Simulation summary

| Formula | Symmetry | System | Functional | Result | observed |
|---|---|---|---|---|---|
| MoCu | #123 | - | PBEsol | volume 13 Å³ per atom | - |
| Au2BiSn | #187 | - | PBEsol | elastic constant C33 157.1 GPa; elastic constant C44 22.08 GPa; Poisson's ratio (Hill average) 0.391; longitudinal speed of sound in a polycrystal 3.068 km/s; transverse speed of sound in a polycrystal 1.297 km/s; elastic Debye temperature 151.4 K | - |
| hexagonal close-packed Ca | - | hcp (A3) input geometry | PBEsol | density 1.632 g/cm³; mean distance to the nearest neighbour 3.853 Å; lattice constant a 3.853 Å; lattice constant c 6.344 Å; shortest distance from Ca to another atom 3.853 Å | a = 3.98, c = 6.52 Å (hcp, above 450 C); Ca (fc cubic, Fm-3m): density = 1.55 g/cm³ (293 K) |
| cubic GaSb | - | - | PET-OMAD-S (machine-learned potential) | bulk modulus 48 GPa | bulk modulus = 56.5 GPa |